First-principles data

Calculations on Ta3WS7Se (Cm) with SOGGA yield a density of states within about 0.4 eV of the Fermi level of 0.501 states/eV per atom.
With r²SCAN+SOC, we obtain for a substitutional Sn impurity at the Sb site (site 3 of 3) in Sr2Pd3CuSb4 (P-4m2) (1 out of 16) a density of states within about 0.4 eV of the Fermi level of 0.387 states/eV per atom.